With SevenNet-l3i5 (machine-learned potential), we obtain for the (110) face of Y$_{3}$Ag$_{2}$In [No. 123] (d$_{slab}$ = 5.1 Å) a surface formation energy of 0.66 J/m^2.